[HSE] delafossite LaCuO2 [R-3m]: calculated widest gap near the Fermi level = 3.867 eV, calculated gap between filled and empty levels = 3.867 eV
[DFT-LDA] Cu3NbS3Se [R3m], substitutional arsenic impurity at the selenium site, 1 in 4: calculated widest gap near the Fermi level = 1.395 eV, calculated gap between filled and empty levels = 0.000 eV
[HISS] Ca2SiS4 [Fddd], Ag substituting for Ca, 1 in 8: calculated widest gap near the Fermi level = 2.773 eV, calculated gap between filled and empty levels = 1.321 eV, net spin moment of the cell = 1 μB, largest spin moment on one atom = 0.258 μB
[optB88-vdW] Ag3SbTe4 [Pmn21]: calculated widest gap near the Fermi level = 0.752 eV, calculated gap between filled and empty levels = 0.000 eV
[HSE] CrGa3 [P42/mnm]: calculated widest gap near the Fermi level = 0.563 eV, calculated gap between filled and empty levels = 0.563 eV
[HSE] wurtz-stannite Cu2ZnSiS4, substitutional tungsten impurity at the silicon site, 1 in 4: calculated widest gap near the Fermi level = 1.608 eV, calculated gap between filled and empty levels = 1.608 eV, net spin moment of the cell = 2 μB [measured: undoped Cu2ZnSiS4 (wurtz-stannite, Pmn21): band gap = 2.97 eV (300 K, indirect)]
[r2SCANh] Ge2OF4 [Cc], neutral fluorine vacancy (site 1 of 4), 28-atom cell: calculated widest gap near the Fermi level = 2.498 eV, calculated gap between filled and empty levels = 2.369 eV, net spin moment of the cell = 1 μB
[HSE] MgLa2SiO6 [R-3], substitutional gallium impurity at the silicon site, 1 in 4: calculated widest gap near the Fermi level = 5.467 eV, calculated gap between filled and empty levels = 0.000 eV, net spin moment of the cell = 1 μB, largest spin moment on one atom = 0.052 μB